Simulation summary

crystal & system & functional & remark & net per-cycle Ru growth at 400 °C [atoms/nm²] \\
\hline
thermal ALD of Ru on Ru(0001) from Ru(PhEt)(chd), then HI, then H2 & doses: 10 Pa for 2 s then 100 Pa for 10 s then 100 Pa for 10 s, with 5 s purges, PhEt: ethylbenzene, chd: 1,3-cyclohexadiene & a mean-field microkinetic model on r2SCAN+rVV10//rev-vdW-DF2 (worse than guessing on published processes) & this model missed its lab check; the model has no sink for the precursor's carbon, so any that stays limits growth; self-limited growth, with solid C favoured & 1.1 \\